Computed values

Within DFT-PBE, MgCdGe<sub>2</sub>O<sub>6</sub> (space group R3, #146) (on the lattice of MgCdSn2O6) is found to have a calculated VBM–CBM gap of 1.07 eV.